Computed values

Calculations on a neutral Se vacancy (site 4 of 4) in TaNbW2Se8 [Pmm2] (24-atom cell, from the pure elements) with PET-MAD-S 1.6 (machine-learned potential) (remark: doubtful: it includes the strain energy of another functional's geometry) yield a formation energy of 3.70 eV.

With MACE-MPA-0+D3(BJ) (machine-learned potential), we obtain for a neutral Ga vacancy in zinc-blende GaP [F-43m] (32-atom cell, Ga-rich) a formation energy of 2.67 eV.

Calculations on a neutral Cl monovacancy (site 2 of 3) in BrCl$_{5}$Li$_{6}$ [P2/m] (24-atom supercell, elemental reference states) with MS2 (remark: doubtful: it includes the strain energy of another functional's geometry) yield a formation energy of 4.72 eV.

With MACE-MPA-0 (machine-learned potential), we obtain for neutral Pd on the Ru site in Pd-Ru compound Pd$_{3}$Ru [P6$_{3}$/mmc] (Ru-rich environment, 24 atoms per supercell) a formation energy of -1.18 eV.